crystal	space group	system	method	remark	γ_surf [J/m²]
Tl2CdGeTe4 (100) surface	#121	8.3 Å film	MACE-MPA-0 (machine-learned potential)	-	0.07
MgSc2Al	Fm-3m	(110) surface, 4.9 Å film	GGA-PBE	doubtful: it includes the strain energy of another functional's geometry	1.26